ωB97X-D3(BJ) predicts that the homogeneous gas reaction WBr5 + SiF2 → W(SiBrF2)Br4 (bond insertion) (remark: an atom bridges the metal and another atom in the product) has a W-Br distance (broken bond, in the product) of 2.90 Å, a W-Br Mayer bond order (broken bond, in the product) of 0.34, a W-Si distance (new bond in the product) of 2.47 Å, a W-Si Mayer bond order (new bond in the product) of 0.91, a Si-Br distance (new bond in the product) of 2.24 Å and a Si-Br Mayer bond order (new bond in the product) of 1.02.